DFT results

Ac2SiO4(CO3) (P-1); r²SCAN; cell volume per atom: 13.9 Å³/atom
In3SnTe4 (I4/mmm); r2SCAN+rVV10; imaginary part of the dielectric constant due to interband transitions at 3 eV: 16; imaginary part of the dielectric constant due to interband transitions at 5 eV: 5.2
Bi2NiAlO6 (R3); r2SCAN+U; magnitude of e²qQ/h at the Ni site: 1.24 MHz; position of the highest-frequency peak in the nickel NQR spectrum: 0.718 MHz
La3Pd4In2 (C2/m); r²SCAN; Re εr at 633 nm wavelength: -4.3; absorptive part ε2 of the complex permittivity for 633 nm light: 14
Hf2CuP (P2_1/m); r²SCAN; principal component of the electric field gradient at the copper site: 3.68 ×10²¹ V/m²; Cu-site field-gradient asymmetry parameter: 0.67; magnitude of e²qQ/h at the Cu site: 19.6 MHz; position of the highest-frequency peak in the copper NQR spectrum: 10.5 MHz; principal component of the electric field gradient at the phosphorus site: 1.40 ×10²¹ V/m²; P-site field-gradient asymmetry parameter: 0.12
Y6PTe3Se2 (C2/m); r2SCAN+rVV10; cell volume per atom: 26.1 Å³/atom
Au3O2(CO3)2 (P2_1/c); r²SCAN; elastic stiffness C44: 30.4 GPa; elastic stiffness C55: 24.8 GPa; elastic stiffness C66: 27.5 GPa; elastic stiffness C15: 13.5 GPa; elastic stiffness C25: 10.8 GPa; elastic stiffness C35: 5.9 GPa
BaAc2Mn2O7 (I4/mmm); r2SCAN+U; Ba 5d PDOS at EF (states/eV/Ba atom): 0.002; Mn 3d PDOS at EF (states/eV/Mn atom): 0.24; Ac 6d PDOS at EF (states/eV/Ac atom): 0.005; Ac 5f PDOS at EF (states/eV/Ac atom): 0.003; O 2p PDOS at EF (states/eV/O atom): 0.064
La2VIr4Si3 (P-4m2); r²SCAN; volume dependence of the magnetic moment, ∂ln m/∂ln V: 2.85; B: 171 GPa
Ac3BiSn4O14 (R-3m); r²SCAN; Ac 5f electron count per atom (filled states): 0.4; centroid of the occupied Ac 5f PDOS (E_VBM = 0): -2.05 eV; Sn 5s electron count per atom (filled states): 0.7; centroid of the occupied Sn 5s PDOS (E_VBM = 0): -5.86 eV; Sn 5p electron count per atom (filled states): 0.9; centroid of the occupied Sn 5p PDOS (E_VBM = 0): -3.22 eV
K2TlPaF8 (I-4m2); r2SCAN + spin-orbit coupling; SOC-induced valence-band spin splitting: 8 meV; CB spin splitting: 34 meV
LaYGa2O6 (Pmc2_1); r²SCAN; energy separation between the two highest valence bands: 0.17 eV
Rh3Sb (P6_3/mmc); r²SCAN; CIELAB lightness L*: 85; CIELAB a* (+ red, − green): -2; b*: 6; C*ab: 7
Ca3Ni6Sb4As2 (Immm); r²SCAN; ratio of absorption cross-section to particle volume for a small sphere suspended in water at wavelengths of 400 to 700 nm: 21 μm²/μm³; ratio of absorption cross-section to particle volume for a small sphere suspended in water at wavelengths of 700 to 1350 nm: 7.7 μm²/μm³
SrBi2Ta2O9 (Cmc2_1); r2SCAN+rVV10; Ta–O nearest-neighbor distance: 1.90 Å; Bi–O nearest-neighbor distance: 2.05 Å; Sr–O nearest-neighbor distance: 2.51 Å
Na2SeO4 (Fddd); HSE; calculated min. direct gap: 5.72 eV; calculated band gap in the presence of spin-orbit coupling: 5.65 eV
Y2RhIr4Ge3 (P-4m2); r²SCAN; Y 4d PDOS at EF (states/eV/Y atom): 0.42; Rh 4d PDOS at EF (states/eV/Rh atom): 1.00; Ir 5d PDOS at EF (states/eV/Ir atom): 0.33; Ge 4s PDOS at EF (states/eV/Ge atom): 0.062; Ge 4p PDOS at EF (states/eV/Ge atom): 0.20
CaSbS2F (P4/nmm); r2SCAN+rVV10; cell volume per atom: 20.2 Å³/atom
YCuSe2 (C2/m); r²SCAN; elastic stiffness C11: 103 GPa; elastic stiffness C12: 43.9 GPa; elastic stiffness C13: 38.3 GPa; elastic stiffness C22: 121 GPa; elastic stiffness C23: 22.2 GPa; elastic stiffness C33: 81.8 GPa
LaAg2CuF8 (P-1); r2SCAN+U; Ag 4d electron count per atom (filled states): 9.6; centre of gravity of the occupied Ag 4d states with respect to the Fermi energy: -1.85 eV; La 5d electron count per atom (filled states): 0.9; centre of gravity of the occupied La 5d states with respect to the Fermi energy: -4.51 eV; La 4f electron count per atom (filled states): 0.2; centre of gravity of the occupied La 4f states with respect to the Fermi energy: -3.59 eV
Ca2AcPaP4 (P2/m); r2SCAN+rVV10; electron effective mass m*: 0.45 mₑ
C18H28N2Si2 (P-1); r2SCAN+rVV10; principal component of the electric field gradient at the nitrogen site: -9.87 ×10²¹ V/m²; N-site field-gradient asymmetry parameter: 0.30; magnitude of e²qQ/h at the N site: 4.88 MHz; position of the highest-frequency peak in the nitrogen NQR spectrum: 4.02 MHz; principal component of the electric field gradient at the silicon site: 0.85 ×10²¹ V/m²; Si-site field-gradient asymmetry parameter: 0.50
Sr5Si4 (C2/m); r²SCAN; elastic stiffness C11: 52.4 GPa; elastic stiffness C12: 31.3 GPa; elastic stiffness C13: 23.9 GPa; elastic stiffness C22: 86.0 GPa; elastic stiffness C23: 21.8 GPa; elastic stiffness C33: 68.4 GPa
LiGaCl3 (Pnma); r²SCAN; principal component of the electric field gradient at the lithium site: -0.029 ×10²¹ V/m²; Li-site field-gradient asymmetry parameter: 0.27; magnitude of e²qQ/h at the Li site: 0.028 MHz; position of the highest-frequency peak in the lithium NQR spectrum: 0.014 MHz